Computed values

Calculations on Na<sub>2</sub>TlCdF<sub>8</sub> [No. 47] with r²SCAN yield a number of electrons in occupied 2p states per F atom of 5.6 and an occupied F 2p band center relative to the Fermi level of -1.45 eV. Calculations on Cu3(OH)2F4 [P21/c] with r2SCAN+U yield a number of electrons in occupied 3d states per Cu atom of 9.1, a barycentre of the filled part of the Cu 3d band referenced to the valence band edge E<sub>v</sub> of -2.85 eV, a number of electrons in occupied 2p states per O atom of 5.1, a barycentre of the filled part of the O 2p band referenced to the valence band edge E<sub>v</sub> of -3.73 eV, a number of electrons in occupied 1s states per H atom of 0.3 and a barycentre of the filled part of the H 1s band referenced to the valence band edge E<sub>v</sub> of -6.38 eV. Calculations on Yb2Pd3AuSi4 [P-4m2] with r²SCAN yield a number of electrons in occupied 5d states per Au atom of 9.5, an occupied Au 5d band center relative to the Fermi level of -5.78 eV, a number of electrons in occupied 3p states per Si atom of 2.9 and an occupied Si 3p band center relative to the Fermi level of -3.71 eV. With r²SCAN, we obtain for Sc<sub>3</sub>Ag<sub>3</sub>Au<sub>2</sub> [No. 189] an absorption cross section per unit volume of a small sphere in water from 400 to 700 nm of 25 μm²/μm³ and an absorption cross section per unit volume of a small sphere in water from 700 to 1350 nm of 6.0 μm²/μm³.